{"formula": "AgScS2", "sg": "P3m1", "xc": "r2SCAN-L", "hole effective mass (harmonic mean over directions) [mₑ]": 0.496}
{"formula": "Mg₃Hg₂Te₅", "sg": "R3m", "xc": "r²SCAN", "hole effective mass (harmonic mean over directions) [mₑ]": 0.195}
{"formula": "SrAu2GeS2Se2", "sg": "C2", "xc": "r2SCAN+rVV10", "hole effective mass (harmonic mean over directions) [mₑ]": 0.544}
{"formula": "Cs₃RbAu₂P₂", "sg": "Pm", "xc": "PBEsol+D3(BJ)", "hole effective mass (harmonic mean over directions) [mₑ]": 0.987}